Computed values

Ag1 Cu1 Hf1 Mg1 Te4 (space group I-4); B3PW91; computed band gap: 2.21 eV
Hg1 K1 Li1 Se2 (space group I-4m2); r2SCAN; computed band gap: 1.03 eV
ordered In0.75Ga0.25Bi (space group P-4m2); LDA; computed band gap: 0.00 eV
Al1 Ga1 S1 Se1 Te1 (space group P1); HISS; computed band gap: 2.05 eV